Calculated properties

At the r2SCAN level, Al₃As₄GaGe₄O₂₄ (space group #25) shows an optical dielectric constant calculated with r2SCAN of 3.88. According to r2SCAN, CdGe₂MgP₄ (space group #82) has an optical dielectric constant calculated with r2SCAN of 9.46. According to r2SCAN, TlAg3CdTiO6 (space group P-6c2) has an optical dielectric constant calculated with r2SCAN of 6.22. At the r2SCAN level, GeO₄Ti (space group #13) shows an optical dielectric constant calculated with r2SCAN of 5.50.